1. (0001)-oriented hexagonal La2O3 with a hydroxylated surface carrying 10.0 OH sites per nm², O atom (bonded to H and C, and to La of the surface; donating an H bond to O) of intact adsorbed hexafluoroacetylacetone (enol), 0.83 nm⁻² coverage: r2SCAN ΔSCF on r2SCAN+rVV10 geometries (remark: its lab check passed, but had no case like this; one of several forms of this termination; the surface is metastable, as it has a lower form; the substrate's O line converged slowly; a bond of the surface opens) initial-state contribution to the O 1s core-level shift relative to the substrate peak 2.39 eV